When the reaction Hf(N(CH3)2)3(Cp)* + H* → Hf(N(CH3)2)3* + CpH* on Hf/N-terminated HfN(100) is calculated with rev-vdW-DF2 (remark: this method puts whole depositions too far uphill), the reaction energy at infinite separation of the adsorbed species is -0.31 eV. We ran optB88-vdW//rev-vdW-DF2 on the reaction SiH2Cl2* → SiHCl2* + H* on Ni-terminated δ-Ni2Si(100) (axes b < a < c) precovered with 5.7 Cl per nm² (1.05 nm² cell) (remark: not checked against measurements; the layer rearranges into a higher form than its reference, and a lower one may exist) and found that its reaction energy at infinite separation of the adsorbed species is -0.16 eV. We ran r²SCAN+rVV10 on the etch step (*O)SiF3 + *Si-F → *O-*Si + SiF4(g), where the two that stay were already bonded before the step (SiF4 leaving, with a neighbour's F; once the site has reacted with 1 HF) on a-SiO2 (4.1 F/nm²) (at the Si atom initially coordinated to three F at 1.56, 1.57 and 1.57 Å and one O at 1.61 Å, breaking the 1.61 Å bond, 1.45 nm² supercell) (remark: this method missed its lab check on desorption; one patch of a glass that a learned potential made; one site of one small amorphous model; the surface is metastable, as it has a lower form) and found that its reaction energy (products separated) is 3.36 eV. When the reaction IrO(Cp)* → IrO* + (Cp)* on Ir(100) is calculated with optB88-vdW//rev-vdW-DF2 (remark: this method puts whole depositions too far uphill; an adsorbate's ring lies on the surface, and has nearly left its metal), the reaction energy at infinite separation of the adsorbed species is -1.33 eV. We ran rev-vdW-DF2 on scission of surface-bound CCCHCC into surface-bound CCHCC and a carbon adatom on the Al/Ru termination of RuAl(110) (remark: not checked against measurements) and found that its reaction energy at infinite separation of the adsorbed species is -0.23 eV. We ran RPBE//r²SCAN+rVV10 on the etch step (*Ge)SiH2(OH) → *GeH + SiH(OH)(g) (SiH(OH) leaving) on hydrogen-terminated germanium (111) with one Ge-H bond per top-layer atom (simulation box with 1.25 nm² in-plane area) (remark: r2SCAN+rVV10 missed its lab check on desorption) and found that its reaction energy (products separated) is 1.87 eV. When the reaction Zr(MeCp)* + H* → Zr* + MeCpH* on Al-terminated D023-ZrAl3(110) (MeCpH: 1-methylcyclopentadiene) is calculated with rev-vdW-DF2 (remark: this method puts whole depositions too far uphill), the reaction energy at infinite separation of the adsorbed species is 2.26 eV. We ran optB88-vdW//rev-vdW-DF2 on the reaction AlCl* + H* → Al* + HCl* on Al/Cu-terminated θ-CuAl2(101) (remark: this method puts whole depositions too far uphill) and found that its reaction energy at infinite separation of the adsorbed species is 1.57 eV. When the surface reaction HI(ads) + F(ads) → HF(ads) + I(ads) on Mo(110) bearing 10.7 preadsorbed F per nm² (slab area 1.12 × 10⁻¹⁴ cm² per cell) is calculated with rev-vdW-DF2 (remark: not checked against measurements; an adsorbed state may be short-lived; the layer rearranges into a higher form than its reference, and a lower one may exist; the layer has a lower arrangement that the search missed), the reaction energy at infinite separation of the adsorbed species is -1.04 eV. We ran r²SCAN+rVV10//rev-vdW-DF2 on the reaction SiH3CH2CHCH2* → SiH2CH2CHCH2* + H* on Ni/Si-terminated NiSi(010) (axes b < a < c) (remark: not checked against measurements) and found that its reaction energy at infinite separation of the adsorbed species is -0.43 eV. When the reaction N-H* + FeCp2 → N-Fe(C5H5)* + CpH (first ligand exchange) on NH2/NH-terminated β-Si3N4(0001) (6.0 NH2 nm⁻², 6.0 NH nm⁻²) (slab model with a 1.50 nm² lateral cell) is calculated with ωB97M-V//r²SCAN+rVV10 (remark: not checked against measurements; its electronic state is in doubt), the pre-desorption reaction energy, from separated reactants to adsorbed products is 1.29 eV and the desorption energy of the gaseous product is -0.04 eV. When the reaction Si-H + HBr → Si-Br + H2 of one molecule with one Si-H bond in a-Si:H with 10 at.% H (H12Si108 model) (for a typical Si–H bond of 1.5 Å, d(Si–H) = 1.50 Å and d(Si–Si) = 2.33, 2.35, 2.48 Å at the attacked Si, departing H coordinated to 1 Si) is calculated with rev-vdW-DF2 on r²SCAN+rVV10 geometries (remark: the same calculation in r2SCAN+rVV10 missed its lab check on reaction energies; a learned potential made the glass; some cells of the glass have a lower form), the reaction energy (relative to the gas-phase molecule and pristine glass, by-product in the gas phase, negative if exothermic) is -0.41 eV. When the dissociation of adsorbed SiF(CH3)2 into adsorbed Si(CH3)2 and F on Pt(111) is calculated with RPBE//rev-vdW-DF2 (remark: not checked against measurements), the reaction energy at infinite separation of the adsorbed species is 1.52 eV. When the reaction HN(CH3)2* → N(CH3)2* + H* on Al-terminated γ-TiAl(110) precovered with 8.8 C per nm² (slab area 1.37 × 10⁻¹⁴ cm² per cell) is calculated with r²SCAN+rVV10//rev-vdW-DF2 (remark: not checked against measurements; the surface itself rearranges; the layer rearranges into a lower form than its reference; an adsorbed state may be short-lived; the layer has a lower arrangement that the search missed; may include a further rebuilding of the surface; the layer is metastable; the slab's lower magnetic state isn't used), the reaction energy at infinite separation of the adsorbed species is -0.99 eV. We ran optB88-vdW//rev-vdW-DF2 on the reaction HI* → H* + I* on Ru(0001) precovered with 1.3 hfac per nm² (1.59 nm² cell, hfac: hexafluoroacetylacetonate) (remark: not checked against measurements) and found that its reaction energy at infinite separation of the adsorbed species is -2.13 eV. When Al(CH3)3* dissociation to Al(CH3)2* + CH3* on Ni-precovered NiAl(110) (Al/Ni termination, 22.4 Ni adatoms nm⁻²) (slab area 0.94 × 10⁻¹⁴ cm² per cell) is calculated with optB88-vdW//rev-vdW-DF2 (remark: this method puts whole depositions too far uphill; the surface itself rearranges; the program warned about an electronic state; the layer rearranges into a higher form than its reference, and a lower one may exist; an adsorbed state may be short-lived; the layer rearranges into a lower form than its reference), the reaction energy at infinite separation of the adsorbed species is -0.14 eV.